MoO2Cl2 adsorbed on a full inhibitor layer of HCOOH (bound by HCOOH + OH* → CHO2* + H2O; 4.5 per nm²) on a-Al2O3 slab with 7.2 surface OH per nm² (1.11 nm² supercell, gas pressure 10 Pa) was studied in transition-state theory on ωB97M-V//r2SCAN+rVV10 (remark: not checked against measurements; one patch of a glass that a learned potential made; the slab has a lower form; with estimated vibrations), where its log10(equilibrium coverage) of the molecularly adsorbed species at 400 °C, as a fraction of sites and with reactions neglected equals -5.7.
Within transition-state theory on optB88-vdW//r2SCAN+rVV10, tetrakis(dimethylamido)hafnium adsorbed on a full inhibitor layer of ethanol (bound by EtOH → C2H5O* + ½ H2; 5.7 per nm²), less one molecule per cell, on clean ruthenium (0001) surface (1.57 nm² supercell, gas pressure 10 Pa) (remark: not checked against measurements; the inhibitors move aside, over an unknown barrier; with estimated vibrations) is found to have a log10(equilibrium coverage) of the molecularly adsorbed species at 250 °C, as a fraction of sites and with reactions neglected of -9.8.